Computed values

[r²SCAN+rVV10] a free-standing (010) film of 6 cation layers cut from polar orthorhombic (Pca21) ZrO2, polar axis c, at +1.5% biaxial strain, bare (remark: not checked against measurements; it may have no barrier to the lower form; only metastable; the k-mesh can miss a band edge): energy from the valence band maximum to the vacuum level (average of both surfaces) = 7.39 eV, mean of the top- and bottom-surface EAs = 3.41 eV, calculated VBM–CBM gap (counting any surface states) = 3.98 eV
[one-shot HSE06 on r²SCAN+rVV10 orbitals and geometries] vacuum-separated HfO2 (110) slab containing 8 cation layers and constructed from the monoclinic structure (space group P21/c), 2 Cl in place of one O, substitution density 1 per 38 Å² on each surface (remark: this method missed its lab check; the k-mesh can miss a band edge): E_vac − E_VBM(bulk) averaged over both surfaces = 9.59 eV
[HSE06 on r²SCAN+rVV10 geometries] freestanding Hf0.5Zr0.5O2 membrane with (011) faces and 8 cation layers, derived from the polar oIII polymorph (Pca2_1), polar axis c, Hf and Zr in alternate planes, at -1.5% biaxial strain, with 1 × (OH⁻ added on the positive face and H⁺ added on the negative face) per 36 Å² cell (remark: this method missed its lab check; sensitive to the arrangement of H; the k-mesh can miss a band edge): depth of the bulk valence band maximum below the vacuum level of the positive polar face = 8.05 eV, IP (bulk VBM, P⁻ surface) = 6.97 eV